Calculated properties

When holes in LaO8RbW2 (C2/m) is calculated with r2SCAN + SOC (remark: The holes are so heavy that they may hop rather than move in bands, which the calculation assumes), the 900 K Seebeck coefficient when doped to 1e+18 carriers per cubic centimeter is 800 uV/K, the 900 K Seebeck coefficient when doped to 1e+19 carriers per cubic centimeter is 602 uV/K, the 900 K Seebeck coefficient when doped to 1e+20 carriers per cubic centimeter is 403 uV/K and the 900 K Seebeck coefficient when doped to 1e+21 carriers per cubic centimeter is 206 uV/K.

When electrons in BiRhO3 (Pnma) is calculated with r2SCAN + SOC (remark: The undoped crystal's own electrons and holes change the coefficient by 10 μV/K or more up to 10¹⁹ per cm³ at 600 K and up to 10²⁰ at 900 K, and the second set's often at heavier doping and lower temperature too. Those values hang on the gap, and on giving electrons and holes the same relaxation time. r2SCAN usually makes a gap too narrow. HSE06 gives these bands a gap of 1.65 eV), the 900 K Seebeck coefficient when doped to 1e+18 carriers per cubic centimeter is -78 uV/K, the 900 K Seebeck coefficient when doped to 1e+19 carriers per cubic centimeter is -164 uV/K, the 900 K Seebeck coefficient when doped to 1e+20 carriers per cubic centimeter is -358 uV/K and the 900 K Seebeck coefficient when doped to 1e+21 carriers per cubic centimeter is -206 uV/K.

We ran HSE06 + SOC on holes in Bi2O10Se3 (C2/c) and found that its 900 K Seebeck coefficient when doped to 1e+18 carriers per cubic centimeter is 792 uV/K, its 900 K Seebeck coefficient when doped to 1e+19 carriers per cubic centimeter is 593 uV/K, its 900 K Seebeck coefficient when doped to 1e+20 carriers per cubic centimeter is 395 uV/K and its 900 K Seebeck coefficient when doped to 1e+21 carriers per cubic centimeter is 200 uV/K.

We ran HSE06 + SOC on holes in monoclinic O3SiZn pyroxene and found that its 900 K Seebeck coefficient when doped to 1e+18 carriers per cubic centimeter is 864 uV/K, its 900 K Seebeck coefficient when doped to 1e+19 carriers per cubic centimeter is 666 uV/K, its 900 K Seebeck coefficient when doped to 1e+20 carriers per cubic centimeter is 468 uV/K and its 900 K Seebeck coefficient when doped to 1e+21 carriers per cubic centimeter is 272 uV/K.

We ran r2SCAN + SOC on holes in InS2Tl (R-3m) (remark: The undoped crystal's own electrons and holes change the coefficient by 10 μV/K or more up to 10¹⁸ per cm³ at 900 K, and the second set's often at heavier doping and lower temperature too. Those values hang on the gap, and on giving electrons and holes the same relaxation time. r2SCAN usually makes a gap too narrow. HSE06 gives these bands a gap of 1.21 eV) and found that its 900 K Seebeck coefficient when doped to 1e+18 carriers per cubic centimeter is 418 uV/K, its 900 K Seebeck coefficient when doped to 1e+19 carriers per cubic centimeter is 400 uV/K, its 900 K Seebeck coefficient when doped to 1e+20 carriers per cubic centimeter is 212 uV/K and its 900 K Seebeck coefficient when doped to 1e+21 carriers per cubic centimeter is 93 uV/K.

We ran HSE06 + SOC on holes in Mg3BN3 (P63/mmc) and found that its 900 K Seebeck coefficient when doped to 1e+18 carriers per cubic centimeter is 818 uV/K, its 900 K Seebeck coefficient when doped to 1e+19 carriers per cubic centimeter is 620 uV/K, its 900 K Seebeck coefficient when doped to 1e+20 carriers per cubic centimeter is 421 uV/K and its 900 K Seebeck coefficient when doped to 1e+21 carriers per cubic centimeter is 225 uV/K.

We ran r2SCAN + SOC on electrons in Cl4GaLi (P21/c) and found that its 900 K Seebeck coefficient when doped to 1e+18 carriers per cubic centimeter is -600 uV/K, its 900 K Seebeck coefficient when doped to 1e+19 carriers per cubic centimeter is -402 uV/K, its 900 K Seebeck coefficient when doped to 1e+20 carriers per cubic centimeter is -213 uV/K and its 900 K Seebeck coefficient when doped to 1e+21 carriers per cubic centimeter is -73 uV/K.

When electrons in thortveitite-type Cd2O7V2 is calculated with r2SCAN + SOC, the 900 K Seebeck coefficient when doped to 1e+18 carriers per cubic centimeter is -781 uV/K, the 900 K Seebeck coefficient when doped to 1e+19 carriers per cubic centimeter is -582 uV/K, the 900 K Seebeck coefficient when doped to 1e+20 carriers per cubic centimeter is -385 uV/K and the 900 K Seebeck coefficient when doped to 1e+21 carriers per cubic centimeter is -193 uV/K.

We ran HSE06 + SOC on electrons in Bi2MgTe4 (R-3m) and found that its 900 K Seebeck coefficient when doped to 1e+18 carriers per cubic centimeter is -98 uV/K, its 900 K Seebeck coefficient when doped to 1e+19 carriers per cubic centimeter is -210 uV/K and its 900 K Seebeck coefficient when doped to 1e+20 carriers per cubic centimeter is -152 uV/K.

We ran HSE06 + SOC on electrons in ordered AlSb0.25As0.75 (P-43m) and found that its 900 K Seebeck coefficient when doped to 1e+18 carriers per cubic centimeter is -447 uV/K, its 900 K Seebeck coefficient when doped to 1e+19 carriers per cubic centimeter is -256 uV/K and its 900 K Seebeck coefficient when doped to 1e+20 carriers per cubic centimeter is -104 uV/K.

When holes in Ba6H26Mg7 (Immm) is calculated with HSE06 + SOC, the 900 K Seebeck coefficient when doped to 1e+18 carriers per cubic centimeter is 697 uV/K, the 900 K Seebeck coefficient when doped to 1e+19 carriers per cubic centimeter is 498 uV/K, the 900 K Seebeck coefficient when doped to 1e+20 carriers per cubic centimeter is 299 uV/K and the 900 K Seebeck coefficient when doped to 1e+21 carriers per cubic centimeter is 93 uV/K.

We ran HSE06 + SOC on electrons in wurtz-stannite AgCd2GaSe4 and found that its 900 K Seebeck coefficient when doped to 1e+18 carriers per cubic centimeter is -370 uV/K, its 900 K Seebeck coefficient when doped to 1e+19 carriers per cubic centimeter is -186 uV/K and its 900 K Seebeck coefficient when doped to 1e+20 carriers per cubic centimeter is -63 uV/K.

We ran r2SCAN + SOC on holes in BiS3Y (P21/m) and found that its 900 K Seebeck coefficient when doped to 1e+18 carriers per cubic centimeter is 636 uV/K, its 900 K Seebeck coefficient when doped to 1e+19 carriers per cubic centimeter is 438 uV/K, its 900 K Seebeck coefficient when doped to 1e+20 carriers per cubic centimeter is 248 uV/K and its 900 K Seebeck coefficient when doped to 1e+21 carriers per cubic centimeter is 107 uV/K.

When electrons in Si2BP (I-42d) is calculated with r2SCAN + SOC (remark: The undoped crystal's own electrons and holes change the coefficient by 10 μV/K or more up to 10¹⁸ per cm³ at 600 K and up to 10¹⁹ at 900 K, and the second set's often at heavier doping and lower temperature too. Those values hang on the gap, and on giving electrons and holes the same relaxation time. r2SCAN usually makes a gap too narrow. HSE06 gives these bands a gap of 0.93 eV), the 900 K Seebeck coefficient when doped to 1e+18 carriers per cubic centimeter is -58 uV/K, the 900 K Seebeck coefficient when doped to 1e+19 carriers per cubic centimeter is -319 uV/K, the 900 K Seebeck coefficient when doped to 1e+20 carriers per cubic centimeter is -225 uV/K and the 900 K Seebeck coefficient when doped to 1e+21 carriers per cubic centimeter is -80 uV/K.

When electrons in Mg3NP (P4/mbm) is calculated with HSE06 + SOC, the 900 K Seebeck coefficient when doped to 1e+18 carriers per cubic centimeter is -593 uV/K, the 900 K Seebeck coefficient when doped to 1e+19 carriers per cubic centimeter is -396 uV/K, the 900 K Seebeck coefficient when doped to 1e+20 carriers per cubic centimeter is -214 uV/K and the 900 K Seebeck coefficient when doped to 1e+21 carriers per cubic centimeter is -88 uV/K.

When holes in Ba2S2Se2Zr (I4/mmm) is calculated with HSE06 + SOC, the 900 K Seebeck coefficient when doped to 1e+18 carriers per cubic centimeter is 538 uV/K, the 900 K Seebeck coefficient when doped to 1e+19 carriers per cubic centimeter is 533 uV/K, the 900 K Seebeck coefficient when doped to 1e+20 carriers per cubic centimeter is 341 uV/K and the 900 K Seebeck coefficient when doped to 1e+21 carriers per cubic centimeter is 160 uV/K.

When holes in Pb2AuI7 (P-1) is calculated with r2SCAN + SOC (remark: The undoped crystal's own electrons and holes change the coefficient by 10 μV/K or more up to 10¹⁸ per cm³ at 600 K and up to 10¹⁹ at 900 K, and the second set's often at heavier doping and lower temperature too. Those values, of which some even have their sign reversed, hang on the gap, and on giving electrons and holes the same relaxation time. r2SCAN usually makes a gap too narrow. HSE06 gives these bands a gap of 1.29 eV), the 900 K Seebeck coefficient when doped to 1e+18 carriers per cubic centimeter is -232 uV/K, the 900 K Seebeck coefficient when doped to 1e+19 carriers per cubic centimeter is 333 uV/K, the 900 K Seebeck coefficient when doped to 1e+20 carriers per cubic centimeter is 374 uV/K and the 900 K Seebeck coefficient when doped to 1e+21 carriers per cubic centimeter is 185 uV/K.

When electrons in SnSr2Te3 (Immm) is calculated with r2SCAN + SOC, the 900 K Seebeck coefficient when doped to 1e+18 carriers per cubic centimeter is -618 uV/K, the 900 K Seebeck coefficient when doped to 1e+19 carriers per cubic centimeter is -423 uV/K, the 900 K Seebeck coefficient when doped to 1e+20 carriers per cubic centimeter is -229 uV/K and the 900 K Seebeck coefficient when doped to 1e+21 carriers per cubic centimeter is -58 uV/K.

When holes in H6K2O6Sn (R-3) is calculated with r2SCAN + SOC (remark: The holes are so heavy that they may hop rather than move in bands, which the calculation assumes), the 900 K Seebeck coefficient when doped to 1e+18 carriers per cubic centimeter is 880 uV/K, the 900 K Seebeck coefficient when doped to 1e+19 carriers per cubic centimeter is 682 uV/K, the 900 K Seebeck coefficient when doped to 1e+20 carriers per cubic centimeter is 484 uV/K and the 900 K Seebeck coefficient when doped to 1e+21 carriers per cubic centimeter is 285 uV/K.

We ran r2SCAN + SOC on electrons in Se4Sn3Sr (Pm) (remark: The undoped crystal's own electrons and holes change the coefficient by 10 μV/K or more up to 10¹⁸ per cm³ at 900 K, and the second set's often at heavier doping and lower temperature too. Those values hang on the gap, and on giving electrons and holes the same relaxation time. r2SCAN usually makes a gap too narrow. HSE06 gives these bands a gap of 0.83 eV) and found that its 900 K Seebeck coefficient when doped to 1e+18 carriers per cubic centimeter is -333 uV/K, its 900 K Seebeck coefficient when doped to 1e+19 carriers per cubic centimeter is -417 uV/K, its 900 K Seebeck coefficient when doped to 1e+20 carriers per cubic centimeter is -234 uV/K and its 900 K Seebeck coefficient when doped to 1e+21 carriers per cubic centimeter is -99 uV/K.

When electrons in Ag2HgSSnTe3 (Cm) is calculated with r2SCAN + SOC (remark: The undoped crystal's own electrons and holes change the coefficient by 10 μV/K or more up to 10¹⁸ per cm³ at 300 K, up to 10¹⁹ at 600 K and up to 10¹⁹ at 900 K, and the second set's often at heavier doping and lower temperature too. Those values hang on the gap, and on giving electrons and holes the same relaxation time. r2SCAN usually makes a gap too narrow. HSE06 gives these bands a gap of 0.43 eV), the 900 K Seebeck coefficient when doped to 1e+18 carriers per cubic centimeter is -108 uV/K, the 900 K Seebeck coefficient when doped to 1e+19 carriers per cubic centimeter is -150 uV/K and the 900 K Seebeck coefficient when doped to 1e+20 carriers per cubic centimeter is -151 uV/K.

When holes in baddeleyite-type FOSc is calculated with r2SCAN + SOC, the 900 K Seebeck coefficient when doped to 1e+18 carriers per cubic centimeter is 865 uV/K, the 900 K Seebeck coefficient when doped to 1e+19 carriers per cubic centimeter is 667 uV/K, the 900 K Seebeck coefficient when doped to 1e+20 carriers per cubic centimeter is 469 uV/K and the 900 K Seebeck coefficient when doped to 1e+21 carriers per cubic centimeter is 271 uV/K.

We ran HSE06 + SOC on holes in In2S2Se2Sr (Cccm) and found that its 900 K Seebeck coefficient when doped to 1e+18 carriers per cubic centimeter is 730 uV/K, its 900 K Seebeck coefficient when doped to 1e+19 carriers per cubic centimeter is 532 uV/K, its 900 K Seebeck coefficient when doped to 1e+20 carriers per cubic centimeter is 336 uV/K and its 900 K Seebeck coefficient when doped to 1e+21 carriers per cubic centimeter is 151 uV/K.

When electrons in sillimanite (Al2SiO5) (Pnma) is calculated with r2SCAN + SOC, the 900 K Seebeck coefficient when doped to 1e+18 carriers per cubic centimeter is -528 uV/K, the 900 K Seebeck coefficient when doped to 1e+19 carriers per cubic centimeter is -332 uV/K and the 900 K Seebeck coefficient when doped to 1e+20 carriers per cubic centimeter is -151 uV/K.